Compound & Space group & System & Method & Heat of solution of He on N's site [eV] & Heat of solution of He on N's site at saturation [eV] & Change of volume by one atom of He on N's site [Å³] \\
\hline
AlTi3N4 & Pm-3m & dilute He solute & r²SCAN & 3.46 & 3.46 & 3.3 \\
YMoN2 & Pnma, No. 62 & dilute-limit He incorporation & r²SCAN & 2.80 & 2.80 & 2.7 \\